Simulation summary

LDA run on RhWV2(110) slab in P4/mmm, slab thickness = 8.6 Å (remark: doubtful: it includes the strain energy of another functional's geometry) finished: surface formation energy = 3.0 J/m2
PBEsol run on CaScSe2 in R-3m, (10-10) surface, 4.5 Å film finished: surface formation energy = 0.9 J/m2
WC run on Co4NiCu2 in R3m, (11-20) surface, 6.1 Å film (remark: doubtful: it includes the strain energy of another functional's geometry) finished: surface formation energy = 2.8 J/m2
r2SCAN+D3(BJ)-ATM run on thortveitite-type scandium digermanate(110) slab, slab thickness = 5.1 Å (remark: doubtful: it includes the strain energy of another functional's geometry) finished: surface formation energy = 1.2 J/m2
HSE06 run on Zn3Cd2S2Se3(11-20) slab in R3m, slab thickness = 8.0 Å finished: surface formation energy = 0.3 J/m2
PBEsol run on FeNi2 in Cmcm, (001) surface, 7.0 Å film finished: surface formation energy = 2.7 J/m2
HSE06 run on Al3PdZr2(10-10) slab in P6_3/mmc, slab thickness = 4.6 Å (remark: doubtful: it includes the strain energy of another functional's geometry) finished: surface formation energy = 1.8 J/m2
r2SCAN run on Sn4Au2Pd(010) slab in C2/m, slab thickness = 10.4 Å finished: surface formation energy = 0.8 J/m2
r2SCAN run on AcNaTe2(11-20) slab in R-3m, slab thickness = 9.4 Å finished: surface formation energy = 0.6 J/m2
PET-OMAD-S (machine-learned potential) run on Rh8V(110) slab in I4/mmm, slab thickness = 11.3 Å finished: surface formation energy = 2.4 J/m2
PBEsol run on Cu4Co3(100) slab in I4mm, slab thickness = 5.0 Å (remark: doubtful: the cells may differ in a second way, such as a distortion that only some of them made, so their differences needn't come from the stated change) finished: surface formation energy = 2.1 J/m2
CHGNet 0.3.0 (machine-learned potential) run on FeTi2(001) slab in I4/mmm, slab thickness = 9.4 Å finished: surface formation energy = 1.1 J/m2
HSE06 run on AgInSn in R3m, (11-20) surface, 8.4 Å film (remark: doubtful: it includes the strain energy of another functional's geometry) finished: surface formation energy = 0.3 J/m2
r2SCAN run on Sr2CaAu2 in P4/mbm, (100) surface, 12.1 Å film (remark: doubtful: it includes the strain energy of another functional's geometry) finished: surface formation energy = 0.7 J/m2
r2SCAN run on ScPt2Si in Cmcm, (110) surface, 10.3 Å film finished: surface formation energy = 2.0 J/m2
PBEsol run on Ag2HgGeSe3Te in Cm, (010) surface, 8.4 Å film finished: surface formation energy = 0.3 J/m2
MS0 run on TaNb2Ge2 in P4/mbm, (100) surface, 10.2 Å film (remark: doubtful: it includes the strain energy of another functional's geometry) finished: surface formation energy = 2.3 J/m2
r2SCAN run on MgSbSe2Br in C2/m, (010) surface, 7.9 Å film finished: surface formation energy = 0.4 J/m2
PET-OMat-S (machine-learned potential) run on TaNb2Al9 in C2/m, (100) surface, 8.6 Å film finished: surface formation energy = 2.1 J/m2
HSE06 run on ZnLiRbO2(110) slab in C2/m, slab thickness = 12.7 Å finished: surface formation energy = 0.8 J/m2
PBEsol run on Al4AsSb3(11-20) slab in P3m1, slab thickness = 8.5 Å finished: surface formation energy = 0.5 J/m2
r2SCAN run on Ti2Si(10-10) slab in P6_3/mmc, slab thickness = 15.2 Å finished: surface formation energy = 2.5 J/m2
PET-OMAD-S (machine-learned potential) run on HfCuSi2 in P4/nmm, (100) surface, 7.3 Å film finished: surface formation energy = 2.1 J/m2
PBEsol run on Ag3InGa3 in P63/mmc, (0001) surface, 7.1 Å film finished: surface formation energy = 0.6 J/m2